Calculated properties

Na$_2$RbCsSeS (space group Amm2, #38) was studied in HSEsol (remark: doubtful: it includes the strain energy of another functional's geometry), where its relative energy E$_{rel}$ (reference: Imm2 ordering) equals -0.768 meV per atom.

Cd$_3$S$_2$Te (space group Cm, #8) (Cm order) was studied in DFT (r2SCAN), where its relative energy E$_{rel}$ (reference: Imm2 ordering) equals 0.000 meV per atom.

Within GFN1-xTB (tight binding), Pb$_4$Se$_3$Te (space group P2/c, #13) is found to have a relative energy E$_{rel}$ (reference: Imm2 ordering) of -7.723 meV per atom.

CsTlTcFCl5 (space group P42mc) was studied in SCAN+rVV10 (remark: doubtful: it includes the strain energy of another functional's geometry), where its relative energy E$_{rel}$ (reference: Imm2 ordering) equals -3.862 meV per atom.

Within HSE06+D3(BJ), W2SSe3 (space group Cm) (remark: doubtful: it includes the strain energy of another functional's geometry) is found to have a relative energy E$_{rel}$ (reference: Imm2 ordering) of -1.258 meV per atom.

Within MS-B86bl, Ba5Sr3Ca2Zn2 (space group I4mm) (I4mm order with 53% unlike pairs) (remark: doubtful: it includes the strain energy of another functional's geometry) is found to have a relative energy E$_{rel}$ (reference: Imm2 ordering) of 9.330 meV per atom.

Pb2CdS2Se (space group Immm) was studied in hybrid DFT (HSE06), where its relative energy E$_{rel}$ (reference: Imm2 ordering) equals 7.254 meV per atom.

NiSi$_2$P$_3$ (space group Cc, #9) was studied in DFT-LDA (remark: doubtful: it includes the strain energy of another functional's geometry), where its relative energy E$_{rel}$ (reference: Imm2 ordering) equals 19.03 meV per atom.

Within SCAN+rVV10, InSc$_2$Y$_2$N$_5$ (space group C2/m, #12) (remark: doubtful: it includes the strain energy of another functional's geometry) is found to have a relative energy E$_{rel}$ (reference: Imm2 ordering) of -6.295 meV per atom.

Cu$_2$SiSe$_3$ (space group Cm, #8) (Cm order with 56% unlike pairs) was studied in DFT (r2SCAN), where its relative energy E$_{rel}$ (reference: Imm2 ordering) equals 0.000 meV per atom.

Cd$_2$RbCsSbAs (space group P4mm, #99) was studied in hybrid DFT (HSE06), where its relative energy E$_{rel}$ (reference: Imm2 ordering) equals 5.526 meV per atom.